{"formula": "dangling bond of Si3≡Si• type near the Si(001)/HfSiO4 interface", "case": "0.6 Å into the Si from interface 1, the upper (001) face of Si against HfSiO4, total charge 0, reaction: Si-H + H′2 → Si-H′ + HH′", "xc": "r²SCAN", "remark": "one path at one site in one model; only H's modes are counted; the same calculation in HSE06 missed its lab check", "ΔE_ZPE‡ (forward, H) [eV]": 0.053, "ZPE correction to E_a,fwd with D in place of H [eV]": 0.038, "ZPE correction to the reverse activation energy (H) [eV]": 0.052, "ΔE_ZPE,rev (D) [eV]": 0.037, "ZPE(final state) − ZPE(initial state), H isotope [eV]": 0.001, "ΔZPE of reaction for D [eV]": 0.001}